Simulation summary

Crystal, Symmetry, Method, Remark, ScAlO3–ScGaO3 mixing energy (R-3 endmembers as reference) [meV/atom]
ordered ScAl0.5Ga0.5O3, "R3, no. 146", HSE03, doubtful: it includes the strain energy of another functional's geometry, 1.715